First-principles data

We ran r2SCAN on K2ScAlO4 (potassium scandium aluminum oxide) [I-4, #82] and found that its mean electron mass is 0.49 electron masses.

When F1 O2 Sb1 Sr1 [P21/m, #11] is calculated with r2SCAN, the mean electron mass is 0.89 electron masses.

When BaHgS2 [Pmc21] is calculated with r2SCAN+rVV10, the mean electron mass is 0.39 electron masses.

We ran r2SCAN+rVV10 on α-PbO [P4/nmm, #129] and found that its mean electron mass is 0.34 electron masses.